DFT results

compound, space group, case, theory, result
MgCdZn₂S₄, "P3m1, No. 156", "neutral sulfur interstitial (Sᵢ), 32-atom simulation cell, +1.5% equibiaxial strain parallel to (0001)", LDA, calculated widest gap near the Fermi level 0.945 eV; calculated gap between filled and empty levels 0.945 eV
Sb₄AsTe₄Br, "Cm, No. 8", -, PBE+D3(BJ), mean spacing of the layers 9.873 Å